| Formula | System | Method | Ru–O bond length [Å] | Lower end of the Ru–Ru bond-length range [Å] | Longest Ru-Ru bond distance [Å] | Ru–C(ads) bond length [Å] |
|---|---|---|---|---|---|---|
| Ru(0001) with a quarter monolayer of atomic oxygen adsorbed at hcp hollows in a (2×2) arrangement | surface Ru atom (bonded to O and 9 Ru, and to C of the adsorbate; 1.1 Å below the adsorbate-free surface's top heavy atom; one of 2 alike) beside intact adsorbed CH2, coverage 0.99 per nm² | r2SCAN+rVV10 | 2.04 | 2.60 | 2.84 | 2.03 |